Computed values

When the reaction MoF6(g) + 3 CH3CH2OH(g) → Mo(s) + 3 CH3CHO(g) + 6 HF(g) is calculated with ωB97M(2) with measured sublimation enthalpies (remark: the same calculation in ωB97M-V missed its lab check), the reaction enthalpy at 298 K is 2.01 eV.